Calculated properties

When vacancy-ordered double perovskite caesium hexachloromolybdate(IV) is calculated with MACE-MPA-0 (machine-learned potential), the polycrystalline longitudinal sound velocity is 1.831 km s⁻¹, the v<sub>t</sub> (polycrystal) is 1.059 km s⁻¹ and the Debye temperature from elastic constants is 107.1 K.
When monoclinic InGaO<sub>3</sub> in Cm ((010)-plane biaxial strain: -0.8%) is calculated with GGA-PBEsol, the cell length a is 12.44 Å, the b-axis lattice constant is 3.243 Å, the c-axis length is 5.976 Å, the theoretical density is 6.489 g/cc, the mean nearest-neighbour distance is 1.937 Å and the d<sub>min</sub>(In–first shell) is 2.000 Å.
When monoclinic WReS<sub>4</sub> in Pm is calculated with PBE+D3(BJ), the mean distance between the sulfur site and the 3 closest atoms is 2.422 Å.
We ran HSE06@PBE on orthorhombic Pd<sub>3</sub>Nb<sub>2</sub>Se<sub>8</sub> in Pbam ((001)-plane biaxial strain: -2%) and found that its computed E<sub>gap</sub> is 0.91 eV.
We ran r2SCAN meta-GGA on hexagonal NbSiC<sub>2</sub> in P6<sub>3</sub>mc (remark: without LO-TO splitting) and found that its highest Γ-point phonon frequency is 715 cm^-1.
When tetragonal Ba<sub>2</sub>TiSnO<sub>6</sub> in P4/mmm is calculated with GGA-PBEsol, the min. optical phonon freq. at Γ (imag. as negative) is -248.8 cm^-1 and the ⟨ε<sub>∞</sub>⟩ is 5.511.
We ran HSE06 hybrid DFT on HfTiZr2O8 in I-42m (+1.5% biaxial strain in the (110) plane) and found that its computed direct gap E<sub>g</sub>,dir is 5.197 eV.
When tetragonal In<sub>2</sub>GaAlSb<sub>4</sub> in P-4m2 is calculated with r2SCAN meta-GGA, the average electron effective mass is 0.03 m0.